Computed values

- dissociation of adsorbed H2O2 into adsorbed OOH and H on the Rh(111) surface precovered with 1.9 MeCp ligands per nm², surface cell area 1.57 nm²: rev-vdW-DF2 (remark: this method missed its lab check on clean surfaces' barriers) E_TS − E_IS, with the adsorbed reactant as initial state 0.49 eV
- adsorbate-free β-phase Mo2N(001), ordered monolayer of the phosphonic acid C4H11O3P (R-PO(OH)2 → RPO3H* + ½ H2, R = butyl), 3.69 molecules per square nanometre, with 2 in the computational cell: rev-vdW-DF2 (remark: not checked against measurements; r2SCAN+rVV10's magnetism here may be an artefact) work function of the bare surface 4.13 eV
- trigonal ditantalum carbide (Ta2C) in P-3m1, No. 164, Re diffusion by exchange with a vacancy, replacing tantalum, with a tantalum-site vacancy as its partner: r²SCAN (remark: this method missed its lab check; a structure wasn't relaxed in its final electronic state) activation energy of diffusion at a fixed vacancy concentration 3.55 eV
- perovskite-phase SrZrO3 with Hf occupying 6 of the Zr sites in 8 formula units, one stress-free SQS supercell, P21/m symmetry, a_pc ≤ b_pc ≤ c_pc: r2SCAN+rVV10 (remark: this method missed its lab check) soft TO mode frequency for E ∥ a 138 cm^-1, polar soft-mode frequency ω_SM along b 137 cm^-1, soft phonon frequency for polarization along c 137 cm^-1, soft-mode fraction of the ionic dielectric tensor component ε_ion,aa 0.18, b-axis soft-mode contribution normalized to the b-axis ionic dielectric constant 0.11, soft-mode fraction of the ionic dielectric tensor component ε_ion,cc 0.12
- polar orthorhombic (Pca21) HfO2 with La on 6.25% of the cation sites and compensating vacancies on 1.56% of the O sites, (001) film at 0% biaxial strain, one quasi-random Hf30La2O63 cell, uniform polarization reversal with the polar and spacer layers swapping roles: r²SCAN (remark: not checked against measurements) polarization switching barrier 37.7 meV per formula unit, energy of the switched state referenced to the as-built state, dopants staying on the same sites 26.7 meV per formula unit, spontaneous polarization P_s (half the switched charge along c) 41.3 μC cm⁻²
- initially bare diamond(100), with symmetric dimers (2×1), after adsorbing 4.0 HCl per nm², 1.01 nm² surface cell: r2SCAN+rVV10 (remark: r2SCAN+rVV10's magnetism here may be an artefact; this method missed its lab check on level shifts) E_HOMO of the slab's top half (vs. vacuum level) -6.24 eV, CBM of the slab's upper half vs. vacuum -3.72 eV
- perovskite BaTiO3 supercell of 8 formula units with 2 Ba replaced by Gd and another 1 Ba removed, zero-stress geometry in P4mm, lowest-energy atomic arrangement found, axes chosen so that a_pc ≤ b_pc ≤ c_pc: PBEsol on r2SCAN+rVV10 geometries (remark: not checked against measurements; functionals give different forms of the perovskite cell) avg. Ti Born effective charge (BEC, aa component) 6.54 e, average Born effective charge of Ti along the b axis 6.54 e, Born effective charge along c averaged over all Ti ions 4.64 e, avg. O Born effective charge (BEC, aa component) -3.08 e, average Born effective charge of O along the b axis -3.08 e, Born effective charge along c averaged over all O ions -2.49 e
- amorphous Ga-Zn oxide (Ga:Zn = 1:1), O atom (bonded to 1 Ga and 3 Zn at 1.82 to 2.06 Å), defect-free, quenched sample 8: LAK on r2SCAN geometries (remark: such values missed their lab check; a learned potential made the glass) ¹⁷O quadrupole coupling constant (C_Q) -3.06 MHz
- supported Pt_6 cluster on NH2- and NH-covered β-Si3N4(10-10) (4.5 and 4.5 per nm², respectively), most favorable stacked or standing-up configuration: r2SCAN+rVV10 (remark: an atom lies within the surface) shortest Pt-Pt distance in the cluster 2.48 angstrom, d_min to surface N 2.09 angstrom, cluster net charge from Bader analysis -0.68 e, net Hirshfeld spin moment of the cluster 0.0 μB, E_adh, frozen free-cluster reference (positive = bound) 7.65 eV
- O2 adsorbed on bare GaP(110), coverage 0.80 per nm², reacted: split into 2 × O (on Ga and P), 1 O-O bond opened: RPBE-D3//r2SCAN+rVV10 (remark: the same calculation in r2SCAN+rVV10 missed its lab check; other products may be lower) reactive adsorption energy relative to the gas-phase molecule (negative = exothermic) -4.03 eV
- regular Hf-O bond near the interface of the (100) face of orthorhombic Hf0.5Zr0.5O2 on amorphous Al2O3, 0.0 Å into the amorphous Al2O3 from interface 1, total charge 0, reaction: among the atoms of Hf-O + H2, a step that breaks Hf-O and H-H and forms Zr-H, Al-H and O-H: HSE06 + transition-state theory with a kT/h prefactor (remark: one path at one site in one model; a more direct path may be much lower; more than one step, with one saddle converged; not checked against measurements) base-10 logarithm of the zero-point-corrected forward rate in s⁻¹ at 125 °C -12.2, base-10 logarithm of the zero-point-corrected forward rate in s⁻¹ at 400 °C -1.7, common logarithm of the zero-point-corrected back-reaction rate in s⁻¹ at 125 °C -3.8, common logarithm of the zero-point-corrected back-reaction rate in s⁻¹ at 400 °C 3.3
- Cl-substituted H/4H-SiC(0001) (one H atop each outermost Si, 12.2 H per nm² replaced), 0.98 nm² surface cell: HSE06//r2SCAN+rVV10 (remark: a rebuilt layer, which a real surface needn't reach; on the hexagonally stacked one of this polytype's two terraces; r2SCAN+rVV10 missed its lab check on level shifts) E_HOMO of the slab's top half (vs. vacuum level) -6.92 eV, CBM of the slab's upper half vs. vacuum -4.26 eV
- ordered Hf0.5Zr0.5O2 in Pc, No. 7, Cr_Hf, total magnetic moment 3 μB for q = -1 and 4 μB for q = -2: DD-r2SCAN (remark: such barriers missed their lab check, and real ones can be far lower) Marcus barrier height for electron trapping at the defect with charge -1 0.01 eV
- H_i in a-Sn-Zn-O (Sn:Zn = 1:2), averaged over sites: HISS (remark: a learned potential made the glass; not checked against measurements; in r2SCAN it would probably ionise first at some sites) lowest single-jump barrier, M–H → M′–H, charge -1 1.08 eV
- monoclinic HfO2(001) between TiN(111) electrodes, O vacancy (4.5 Å into the monoclinic HfO2(001) from the electrode's outer plane; nearest its centre are Hf at 2.0 Å, Hf at 2.1 Å and Hf at 2.1 Å) in a stack: PBEsol on r2SCAN geometries (remark: atoms' shifts narrowly missed their lab check; one small model of the interface) defect-induced initial-state ΔE_B(O 1s) for one atom at a distance of 2.9 Å from the defect center 0.07 eV, initial-state contribution to the defect-induced O 1s binding-energy shift ΔE_B, averaged over 2 atoms at a distance of 3.0 Å from the defect center 0.03 eV, defect-induced ΔE_B(O 1s) (initial state, one atom 3.1 Å from the defect center, lower of 2 distinct values there) -0.01 eV, defect-induced ΔE_B(O 1s) (initial state, one atom 3.1 Å from the defect center, higher of 2 distinct values there) 0.09 eV, defect-induced initial-state ΔE_B(Hf 4f) for one atom at a distance of 3.2 Å from the defect center 0.07 eV, initial-state contribution to the defect-induced O 1s binding-energy shift ΔE_B, averaged over 2 atoms at a distance of 3.4 Å from the defect center -0.01 eV
- monoclinic hafnium(IV) oxide, Ta_Hf–Ba_Hf center, N↑ − N↓ equivalent to 1 μB at q = 0 and 0 μB at q = -1, higher-lying local minimum at q = -1: HISS (remark: one charge is never the lowest (negative U); the host also self-traps holes; such barriers missed their lab check, and real ones can be far lower) Marcus barrier for hole capture in charge state -1 0.01 eV